Compound; Case; Method; Remark; Result
amorphous HfO2 with 6.7 OH/nm²; tris(methylcyclopentadienyl)yttrium adsorbed, surface cell area 1.19 nm², p = 10 Pa; transition-state theory on ωB97M-V//r2SCAN+rVV10; "not checked against measurements; crowded by its periodic images; one patch of a glass that a learned potential made"; log10 θ_mol,eq (fractional, non-reactive) at 250 °C -0.5
amorphous SiO2 with 4.1 OH/nm²; "reaction O-H* + Ru(EtCp)2 → O-Ru(EtCp)* + EtCpH (Ru(EtCp)2 = bis(ethylcyclopentadienyl)ruthenium) at a full inhibitor layer of 2,2,6,6-tetramethyl-3,5-heptanedione (enol) (bound by Hthd + OH* → C11H19O2* + H2O; 1.4 per nm²), less one molecule per cell,, surface cell area 1.45 nm², p = 10 Pa"; transition-state theory on r2SCAN+rVV10; "not checked against measurements; one patch of a glass that a learned potential made; the product can fall back, so it assumes a further step that takes 1 s; the slab has a lower form; with estimated vibrations"; lg(r_net / s⁻¹) per site, competing pathways excluded, T = 350 °C -10.3
clean TiN(100) surface; "reaction MoCl5 → MoCl4* + Cl* at a full inhibitor layer of octylphosphonic acid (bound by OctPO3H2 → PC8H18O3* + ½ H2; 5.0 per nm²), less one molecule per cell,, surface cell area 1.78 nm²"; rev-vdW-DF2//r2SCAN+rVV10; "not checked against measurements; a product has no bond to the surface, and might desorb"; ΔE, separated reactants → adsorbed products -1.41 eV
bare Cu(111) slab; "reaction Ru(tmm)(CO)3 → Ru(tmm)(CO)2* + CO* (Ru(tmm)(CO)3 = tricarbonyl(trimethylenemethane)ruthenium) at a full inhibitor layer of 1-octanethiol (bound by OctSH → C8H17S* + ½ H2; 6.1 per nm²), surface cell area 1.48 nm², p = 10 Pa"; transition-state theory on r2SCAN+rVV10; "not checked against measurements; a surface atom is drawn up, over an unknown barrier; an inhibitor lifts off the surface, over an unknown barrier; from a constrained structure, not a true saddle; includes a rearrangement of the surface; the inhibitors move aside, over an unknown barrier; with estimated vibrations"; "log10 of the prefactor of the reaction from the adsorbed state in s⁻¹ at 250 °C 12.6; log10 of the first-order rate constant for reaction of the adsorbed species, in s⁻¹, at 250 °C -41.3; log10 of the probability of reaction per gas-surface collision at 250 °C -57.0"
bare W(110); "reaction [C4H9S]* + TaCl5 → Cl* + [C4H9S]TaCl4 at a full inhibitor layer of butanethiol (bound by BuSH → C4H9S* + ½ H2; 6.1 per nm²), less one molecule per cell,, 1.48 nm² cell"; r2SCAN+rVV10; "not checked against measurements; other bonds change too; the reference layer relaxed to a lower form"; E(separated products) − E(separated reactants) 1.18 eV